| Compound | Method | Shortest distance across [Å] | Interface dipole [eV] |
|---|---|---|---|
| Li₃Sb(100) (Fm3̄m) with a VB₂(101̄2) (P6/mmm) overlayer, coincidence cell 3 | r2SCAN+rVV10 | 2.17 | 1.58 |